Computed values

reconstructed clean β-Si3N4(0001), one impact of a neutral 25 eV N atom, incident along the normal, aimed at a point 0.1 Å from the highest Si atom, on a line that passes 0.10 Å from Si 0.6 Å below the top and 1.66 Å from N at the top, slab at 0 K, at the moment of the greatest force on the projectile
functional: r2SCAN molecular dynamics
remark: one trajectory, not a mean
force acting on the projectile: 91.7 eV/Å
internuclear distance between the projectile and the closest Si atom: 1.12 Å
projectile position along the inward surface normal, with the highest host atom as zero: -0.45 Å
projectile kinetic energy Ek: 3.87 eV

hafnia [Pca21, #29], complex formed by a substitutional C impurity at the O site and a substitutional F impurity at the O site (CO–FO), charge +2, spin 1/2, on the O site with 3 Hf at a mean 2.10 Å and the O site with 3 Hf at a mean 2.10 Å, about C1 symmetry, nucleus: Hf with 6 O at 2.09 to 2.30 Å and 1 C at 2.23 Å, 2.23 Å from the atom with the most spin
functional: HSE06
remark: the electron may be partly the host's own; the isotropic part lacks core polarization
Hf-177 isotropic HFCC: 28.6 MHz
dipolar ¹⁷⁷Hf hyperfine coupling constant T (A∥ = a_iso + 2T): 7.15 MHz

amorphous oxide with a metal composition of In:Ga:Zn = 1:3:6, Zn atom (bonded to 4 O; 3.40 Å from the defect) at interstitial H (charge -1; as a hydroxyl; nearest metals Zn at 2.5 Å, Zn at 2.6 Å, In at 2.7 Å, In at 2.8 Å and In at 3.1 Å)
functional: r²SCAN
remark: not checked against measurements; a learned potential made the glass; metals trap two of the electrons, and in HSE06 such forms are almost never as stable as charge +1; without the cell's charged background, about 0.2 eV higher per unit of positive charge; with the core hole its sign may differ
Zn 1s XPS binding energy shift (initial-state approximation) referenced to the mean of all Zn sites in the defect-free film: -0.19 eV
Zn 1s binding energy shift without final-state effects, relative to the same atom in the absence of the defect: 0.07 eV

cobalt aluminide [Pm-3m, #221], interstitial He diffusion, highest saddle point along the three-dimensional migration path, He adjacent to 1 Al and 1 Co
functional: r²SCAN
remark: run without spin, though r2SCAN would give the crystal moments; rough, from a coarse k-mesh
V_rel: 9.6 Å^3

wurtzite aluminum nitride [P63mc, #186], complex formed by a substitutional Ti impurity at the Al site and a substitutional Zr impurity at the Al site (TiAl–ZrAl), charge q = 0, electron spin 1, symmetry ≈ Cs
functional: DD-PBE0 on HSE06 geometries
remark: the ground state is unsure
combined contribution of all aluminum atoms to the net spin magnetisation: 0.19 electrons
combined contribution of all nitrogen atoms to the net spin magnetisation: 0.32 electrons
combined contribution of all titanium atoms to the net spin magnetisation: 1.09 electrons
combined contribution of all zirconium atoms to the net spin magnetisation: 0.40 electrons

amorphous In-Ga-O with In:Ga = 1:1, In atom (bonded to 5 O and 1 H; to 6 O without the defect; 2.22 Å from the defect) at an O vacancy holding two H (charge +2; as one H on metal and a hydroxyl; the missing O was bonded to 2 In and 1 Ga; nearest metals Ga at 1.8 Å, In at 2.3 Å, In at 2.9 Å, In at 3.7 Å and Ga at 3.7 Å)
functional: r²SCAN
remark: not checked against measurements; a learned potential made the glass; without the cell's charged background, about 0.2 eV higher per unit of positive charge; with the core hole its sign may differ
In 1s XPS binding energy shift (initial-state approximation) referenced to the mean of all In sites in the defect-free film: 0.71 eV
In 1s binding energy shift without final-state effects, relative to the same atom in the absence of the defect: 0.56 eV

amorphous Ga-Zn-O with Ga:Zn = 5:1, H atom (of a hydroxyl; nearest O at 0.963 and 2.45 Å; its O has Ga at 1.92 Å (which has 5 O), Zn at 2.04 Å (5 O)) at interstitial H (charge -1; as a hydroxyl; nearest metals Zn at 2.5 Å, Ga at 2.5 Å, Ga at 2.5 Å, Ga at 2.6 Å and Ga at 2.8 Å)
functional: r²SCAN
remark: such values missed their lab check, which had only other elements; a learned potential made the glass; metals trap two of the electrons; includes a lasting rearrangement of the glass
²H quadrupole coupling constant C_Q: 0.310 MHz
asymmetry parameter of the nuclear quadrupole interaction: 0.04

H-terminated Ge(110) (one H per surface Ge atom), etch step Br2(g) → Br (on a further Ge) + Br (on the site's own Ge), with the surface's Ge-Ge and Ge-Ge parted, and Ge-H formed (the first reaction of Br2 near the Ge-Ge chain bond of (*Ge)(*GeH)2GeH), cell area 1.36 nm²
functional: r2SCAN+rVV10
ZPE correction to Ea (adsorbed state → TS): -0.03 eV
ΔZPE (separated reactants → TS): -0.04 eV
zero-point energy correction to the adsorption energy prior to reaction: -0.01 eV
ZPE correction to ΔE_rxn (product relative to separated reactants): -0.01 eV

MgZnO2 (Pmc21) with Al on 12.5% of the Mg sites (2.6×10²¹ cm⁻³), ordered alloy, periodic array of neutral dopants, at the undoped r2SCAN lattice, no spin-orbit coupling
functional: r²SCAN
remark: not checked against measurements
Fermi level relative to the conduction band minimum: 1.561 eV

amorphous Ga2O3, O atom (bonded to 2 Ga; to 3 Ga without the defect; 1.47 Å from the defect) at interstitial H (charge -1; as a hydroxyl; nearest metals Ga at 2.4 Å, Ga at 2.5 Å, Ga at 2.6 Å, Ga at 2.6 Å and Ga at 2.9 Å)
functional: r²SCAN
remark: not checked against measurements; a learned potential made the glass; metals trap two of the electrons; includes a lasting rearrangement of the glass; without the cell's charged background, about 0.2 eV higher per unit of positive charge; with the core hole its sign may differ
O 1s XPS binding energy shift (initial-state approximation) referenced to the mean of all O sites in the defect-free film: -0.24 eV
O 1s binding energy shift without final-state effects, relative to the same atom in the absence of the defect: -0.05 eV

lone W adatom on stepped Re(0001) at the B step (triangular microfacet)
functional: transition-state theory on RPBE with r2SCAN+rVV10's prefactor
remark: the same calculation in r2SCAN+rVV10 missed its lab check on barriers
rate constant k(25 °C) per path for descent of the step by hopping: 7.6e-14 s⁻¹
rate constant k(100 °C) per path for descent of the step by hopping: 1.1e-08 s⁻¹
rate constant k(250 °C) per path for descent of the step by hopping: 0.0076 s⁻¹
rate constant k(400 °C) per path for descent of the step by hopping: 14 s⁻¹

a-SiO2 with an areal fluorine density of 4.1×10¹⁴ cm⁻², ligand transfer F* + AlH(CH3)2 → H* + AlF(CH3)2, which hands H to a top Si atom (originally bonded to 3 O and 1 F), 1.45 nm² supercell
functional: ωB97M-V//r2SCAN+rVV10 with a CCSD(T) cluster correction
remark: r2SCAN+rVV10 missed its lab check on barriers; a higher saddle may lie on the way; one patch of a glass that a learned potential made; the surface is metastable, as it has a lower form
activation energy from the adsorbed state: 0.53 eV
ETS relative to the separated reactants: -0.16 eV
reverse barrier from the adsorbed products: 0.56 eV
overall barrier including desorption (largest rise from any state to a later one): 0.53 eV

gaseous Zr(OMe)4(OMe2), name: (dimethyl ether)tetramethoxozirconium
functional: ωB97M-V without VV10//ωB97X-D3(BJ)
remark: not checked against measurements
mean static electronic polarizability ⟨α⟩: 21.4 Å^3

initially bare 4H-SiC(11-20), after adsorbing 14.9 F per nm², reaction F(g) → F(surface), 1.07 nm² cell
functional: rev-vdW-DF2//r2SCAN+rVV10
remark: r2SCAN+rVV10 missed its lab check on metals; a rebuilt layer, which a real surface needn't reach
ΔEr averaged over coverage from 0 to this value: -5.38 eV

W [Pm-3n], Na migration by the vacancy mechanism, on W's site, paired with a vacancy of W
functional: PBEsol on r2SCAN geometries
remark: the same calculation in r2SCAN missed its lab check on differences between solutes
Ea for diffusion, equilibrium cv: 6.00 eV
activation energy for diffusion with a frozen-in vacancy concentration: 2.25 eV

gas–solid reaction TiF4(g) + Si2Cl6(g) + 5 H2(g) -> TiSi2(s) + 6 HCl(g) + 4 HF(g)
functional: ωB97M-V with measured sublimation enthalpies and rev-vdW-DF2's formation energy of the solid
remark: this method missed its lab check
reaction enthalpy ΔH at T = 298 K: 7.55 eV

gas-phase reaction Ru(NH2)Cl3 + NH3 → Ru(NH2)2Cl2 + HCl
functional: ωB97X-D3(BJ)
singlet TS entropy relative to isolated reactants (T = 298 K, p = 1 bar): -160.0 J/(mol K)
ZPE(TS) − ΣZPE(isolated reactants) for the singlet path: -2.3 kJ mol⁻¹

gas-phase ligand-exchange intermediate (reactants InH2Cl + BH3, products InH3 + BH2Cl), spin multiplicity 1, containing both the breaking and the forming bonds
functional: ωB97X-D3(BJ)
entropy relative to the separated reactants at 298 K and 1 bar: -134.3 J/(mol K)
length of the additional In-B bond between the two reactants: 2.67 Å
Mayer bond order of the additional In–B bond between the two reactants: 0.15
sum of Hirshfeld charges on the atoms of the first reactant: 0.23 e

intermediate that forms as the HF2⁻ ion splits the Al–N bond of an aqueous Al(NH2)2(NH3)-NHAl(NH2)2(NH3) cluster used to model AlN, 3 further explicit waters, etchant at 1 mol/L, a path on which the metal first binds the new group; at this point: with the bond whole and a new group other than water on the metal
functional: ωB97M-V/SMD//B3LYP-D4
bond order (Wiberg) of the Al–N linkage to the departing fragment: 0.41
IAO net charge q(Al) of the central atom: 1.38 e
IAO partial charge of the leaving nitrogen atom: -1.00 e

unsupported (101) nanosheet comprising 6 cationic layers of t-Hf0.5Zr0.5O2 (P42/nmc), indexed on a 3.6 × 3.6 × 5.2 Å cell, Hf and Zr in alternate planes, with 2 H2O taken up on each face, doped with 1 Si for Hf per 45 Å² cell, dopants in the middle layers
functional: r2SCAN on r2SCAN+rVV10 geometries
remark: not checked against measurements
reaction energy for Si doping from alpha-cristobalite, expelling monoclinic-phase HfO2: 0.985 eV per Si

zinc-blende SiGe [F-43m], vacancy of Si next to interstitial H, an ordered alloy, net spin 1 μB at charge 0 and 2 μB at charge -1
functional: HSE06
remark: the spin is unsure; such values missed their lab check
luminescence band width at 0 K for capture of an electron by the defect with charge 0: 0.09 eV
PL band width W(0 K) for hole capture by the -1 state: 0.07 eV

Ga3AlP4 [P-43m, #215], substitutional B impurity at the P site (BP), ordered alloy, chemical potentials referenced to the elemental phases
functional: rev-vdW-DF2 with HSE06 band edges
remark: not checked against measurements
midgap formation energy: 2.45 eV
preferred defect charge q with the electron chemical potential at mid-gap: -2 e

rutile GeO2 (P42/mnm) with Ta on 2.08% of the Ge sites (7.5×10²⁰ cm⁻³), periodic array of neutral dopants, at the undoped r2SCAN lattice, no spin-orbit coupling
functional: TASK on r2SCAN geometries
remark: not checked against measurements
magnetic moment per dopant atom: 0.96 μ_B
atom-resolved magnetic moment M(Ta): 0.72 μ_B
moment carried by the atoms neighbouring tantalum: -0.12 μ_B

Nb4N3 [I4/mmm, #139], interstitial Au (Au_i)
functional: r²SCAN
remark: not checked against measurements
heat of solution of Au from bulk gold: 5.25 eV